First-principles data

compound  space group  case  method  remark  mean electron mass [m_e]
CuAgTlAlS4  I-4  -  r2SCAN  -  0.12
monoclinic aluminium niobate  -  uniaxially strained by +1.6% along [010], zero transverse strain  AM05  doubtful  1.26
CsSnI₂Br perovskite  P4/mmm, #123  -  r2SCAN  -  0.09
SiCl₃At  Pmn2₁, #31  using the SiBr₃At cell parameters  HSE06+D3  -  0.76